Simulation summary

We ran r2SCAN+SOC on a neutral sulfur vacancy (next to 3 Sn) in WSn3S4Se4 [R3m] (48-atom supercell) and found that its density of states within about 0.4 eV of the Fermi energy is 0.253 states/eV per atom.

We ran r2SCAN+SOC on a HfZr2Rh3(001) slab [Immm] (slab thickness = 14.9 Å) and found that its density of states within about 0.2 eV of the Fermi energy is 0.473 states/eV per atom.